Relaxed structures from a DFT study of the reaction SiHCl3* → SiHCl2* + Cl* on Si-terminated tetragonal MoSi2(112) precovered with 4.0 N(CH3)2 per nm²

They can include metastable forms and reference structures, such as a clean host or a free molecule. Learned potentials proposed many of the starting structures, and made any amorphous part.

A slab (C10H30Mo24N5Si60), relaxed in rev-vdW-DF2 with the first 48 atoms held:
129
Lattice="12.8556 0 0 -3.222 9.6417 0 0 0 30" pbc="T T F"
Si 3.178 3.18 6
Si 9.606 3.18 6
Si -0.039 6.394 6
Si 6.389 6.394 6
Si 3.172 9.608 6
Si 9.6 9.608 6
Si 5.609 2.397 6.673
Si 12.036 2.397 6.673
Si 2.392 5.611 6.673
Si 8.82 5.611 6.673
Si -0.825 8.825 6.673
Si 5.603 8.825 6.673
Mo 1.581 1.583 7.321
Mo 8.009 1.583 7.321
Mo 4.793 4.797 7.321
Mo 11.22 4.797 7.321
Mo 1.576 8.011 7.321
Mo 8.004 8.011 7.321
Si 3.982 0.769 7.968
Si 10.41 0.769 7.968
Si 0.765 3.983 7.968
Si 7.193 3.983 7.968
Si 3.977 7.197 7.968
Si 10.404 7.197 7.968
Si 3.196 3.199 8.641
Si 9.624 3.199 8.641
Si -0.02 6.413 8.641
Si 6.407 6.413 8.641
Si 3.191 9.627 8.641
Si 9.619 9.627 8.641
Mo 5.597 2.385 9.289
Mo 12.024 2.385 9.289
Mo 2.38 5.599 9.289
Mo 8.808 5.599 9.289
Mo -0.836 8.813 9.289
Mo 5.591 8.813 9.289
Si 1.57 1.571 9.937
Si 7.997 1.571 9.937
Si 4.781 4.785 9.937
Si 11.209 4.785 9.937
Si 1.564 7.999 9.937
Si 7.992 7.999 9.937
Si 4 0.787 10.609
Si 10.428 0.787 10.609
Si 0.784 4.001 10.609
Si 7.212 4.001 10.609
Si 3.995 7.215 10.609
Si 10.423 7.215 10.609
Mo 9.625 3.193 11.236
Mo 3.188 3.201 11.253
Mo -0.019 6.409 11.261
Mo 6.406 6.411 11.254
Mo 3.197 9.626 11.255
Mo 9.619 9.627 11.253
Si 12.046 2.406 11.846
Si 5.607 2.415 11.874
Si 2.401 5.614 11.869
Si 8.824 5.618 11.861
Si -0.821 8.837 11.866
Si 5.604 8.827 11.864
Si 1.593 1.573 12.749
Si 8.023 1.571 12.728
Si 11.209 4.791 12.745
Si 4.785 4.772 12.793
Si 1.573 8.007 12.763
Si 7.998 7.999 12.756
Mo 4.017 0.797 13.121
Mo 10.447 0.798 13.135
Mo 7.24 4.012 13.133
Mo 4 7.216 13.144
Mo 10.422 7.215 13.129
Mo 0.804 4.028 13.175
Si 9.606 3.155 13.813
Si 6.4 6.346 13.835
Si -0.058 6.389 13.844
Si 3.199 9.563 13.834
Si 9.629 9.557 13.843
Si 3.195 3.133 13.853
Si -0.753 2.39 14.297
Si 5.893 2.275 14.47
Si 2.502 5.632 14.51
Si 8.966 5.574 14.479
Si 5.815 8.71 14.466
Si -0.648 8.776 14.471
H 1.627 1.224 16.115
H 8.578 1.245 16.185
N 5.809 2.324 16.22
H 5.608 4.422 16.23
N 9.079 5.469 16.211
N 5.871 8.839 16.216
N -0.659 8.977 16.214
H 0.946 4.11 16.347
N 2.405 5.623 16.25
H 10.286 7.185 16.329
H 7.966 3.686 16.398
H 3.806 7.183 16.444
H 5.875 0.236 16.531
H 6.425 6.837 16.596
H 0.442 7.235 16.608
C 1.806 0.408 16.833
C 9.105 0.521 16.823
C 5.329 3.548 16.84
H 4.224 3.541 16.936
H 10.138 0.898 16.987
C 5.527 1.153 17.031
C 8.609 4.345 16.997
C 1.58 4.708 17.017
C 9.956 6.346 16.958
C 3.241 6.479 17.074
C 6.461 7.828 17.074
C -0.038 8.063 17.149
H 0.821 0.058 17.21
H 4.444 1.048 17.229
H 10.854 5.798 17.311
H 7.523 8.053 17.299
H 9.463 3.746 17.378
H 2.198 4.016 17.623
H 2.36 0.832 17.692
H 0.922 5.261 17.717
H 3.958 5.886 17.674
H 0.74 8.574 17.748
H 8.594 0.489 17.803
H 5.762 3.669 17.85
H 2.625 7.066 17.782
H 8.032 4.696 17.874
H 9.442 6.752 17.851
H -0.772 7.64 17.861
H 6.049 1.232 18.003
H 5.917 7.772 18.036
